{"formula": "TiSi2", "sg": "Cmcm", "case": "0.2 at.% excess Ti", "xc": "RPBE + dilute-defect thermodynamics", "remark": "the same calculation in r2SCAN missed its lab check on diffusion in compounds; a lower path may exist", "effective activation energy of Ti vacancy diffusion along the c axis at 300 °C (formation + migration) [eV]": 6.14, "effective E_a of diffusion by the divacancy mechanism at 300 °C, c direction, sum of formation and migration energies [eV]": 4.55, "effective activation energy of Ti interstitial diffusion along the c axis at 300 °C (formation + migration) [eV]": 5.06}
{"formula": "orthorhombic Al2Ti", "sg": "Cmmm", "case": "Ti-rich by 0.2 at.%, lattice parameter a smaller than b", "xc": "PBEsol + dilute-defect thermodynamics", "remark": "the same calculation in r2SCAN missed its lab check on diffusion in compounds; a lower path may exist", "effective activation energy of Ti vacancy diffusion along the c axis at 300 °C (formation + migration) [eV]": 5.31, "effective E_a of diffusion by the divacancy mechanism at 300 °C, c direction, sum of formation and migration energies [eV]": 5.09}